DFT results

Task: estimate the PBE result for monoclinic Ga4Al2SbPAs4 in #5 (remark: doubtful: it includes the strain energy of another functional's geometry).
Answer: energy relative to the composition-weighted average of Ga2AlPAs2 and Ga2AlSbAs2 in their C2 forms 2.012 meV/atom